Calculated properties

YbCd2Sb2 [P-3m1] was studied in MACE-MPA-0 (machine-learned potential) (remark: without LO-TO splitting), where its highest phonon wavenumber at q = 0 (without LO–TO splitting) equals 133 cm⁻¹.
Within GGA-PBEsol, LuScAl2O6 [R3] is found to have a G_Hill of 100.8 GPa, a Young's modulus E in the Hill approximation of 253.8 GPa, a C11 of 376.7 GPa, a C12 of 170.3 GPa, a C13 of 87.63 GPa and a C33 of 219.9 GPa.
cubic Rb2PoCl6 [Fm-3m] was studied in r²SCAN, where its volume per atom equals 31.4 Å³ per atom.
Within GGA-PBEsol, tetragonal SrRhGe3 [I4mm] is found to have a lowest optical phonon frequency at Γ (imaginary shown as negative) of 104.5 cm⁻¹, a ρ_ab (phonon-limited, 300 K) of 28.45 μΩ cm, a ρ_c (phonon-limited, 300 K) of 21.20 μΩ cm, an electron-phonon interaction constant lambda of 0.413 and an electronic mean free path at T = 300 K of 8.063 nm.
Within MACE-MPA-0 (machine-learned potential), rhombohedral LiLu2NbO6 [R3] is found to have a lowest optical phonon frequency at Γ (imaginary shown as negative) of 103.6 cm⁻¹.
Within HSE, monoclinic TaCoRh [C2/m] (remark: without LO-TO splitting) is found to have a highest phonon wavenumber at q = 0 (without LO–TO splitting) of 276 cm⁻¹.
Within r²SCAN, tetragonal Al2SbAs [P-4m2] (superlattice with a 1 + 1 repeat) is found to have a ΔH_f of -0.41 eV atom⁻¹.
BiSeCl [P63mc] was studied in HSE06+D3, where its calculated electronic band gap equals 2.02 eV.
monoclinic Cd2SnHgS2Te2 [Cm] was studied in HSE, where its volume per atom equals 31.4 Å³ per atom.
Within DD-r2SCANH, SnSiO3 [R-3] is found to have a calculated electronic band gap of 3.54 eV.
Within GGA-PBEsol, tetragonal Cs2TaSBr5 [I4mm] is found to have a lowest optical phonon frequency at Γ (imaginary shown as negative) of 30.30 cm⁻¹, a direction-averaged optical dielectric constant of 3.886, a long-wavelength index of refraction (isotropic average) of 1.971 and a signed birefringence (n_ε − n_ω) of -0.009.
tetragonal BaSr3Zn2 [P4mm] (+2% axial strain in the [001] direction) was studied in r²SCAN, where its DOS near E_F (about ±0.2 eV) equals 0.821 states/eV per atom, its E_strained − E_unstrained equals 1.548 meV/atom and its uniaxial stress (tension positive) equals 0.601 GPa.
Ta3NbCo4Si4 [P-43m] was studied in r²SCAN, where its volume per atom equals 14.6 Å³ per atom.
TiIn6 [Fm-3m] was studied in DFT-LDA, where its DOS near E_F (about ±0.2 eV) equals 0.604 states/eV per atom.
monoclinic CdSnBiSb [Cm] was studied in HISS, where its volume per atom equals 36.0 Å³ per atom.
ZrMoN2 [P312] (on the lattice of TiMoN2) was studied in r²SCAN, where its room-temperature resistivity equals 85.7 μΩ cm.